Crystal	Method	Remark	Rate per path of hopping along the step's foot (25 °C) [s⁻¹]	Rate per path of hopping along the step's foot (100 °C) [s⁻¹]	Rate per path of hopping along the step's foot (250 °C) [s⁻¹]	Rate per path of hopping along the step's foot (400 °C) [s⁻¹]
single Cu adatom at an A-type step on Cu(111) with Si in every other edge site	transition-state theory on PBEsol with r2SCAN+rVV10's prefactor	the same calculation in r2SCAN+rVV10 missed its lab check on barriers; the added element's arrangement is assumed	130000	4.1e+06	2.2e+08	2e+09
lone Ru adatom at an A step (square microfacet) of Ru(0001), with Ge at every third step-edge site	transition-state theory on RPBE with PBEsol's prefactor	the same calculation in r2SCAN+rVV10 missed its lab check on barriers; functionals disagree on its spin; the added element's arrangement is assumed	2.9e-11	1.3e-06	0.28	250
single Rh adatom at an A-type step on Rh(111) with Ge in every other edge site	transition-state theory on PBEsol	the same calculation in r2SCAN+rVV10 missed its lab check on barriers; the adatom is metastable, as it's lower once it enters or rearranges the surface; the added element's arrangement is assumed	0.73	260	220000	9.1e+06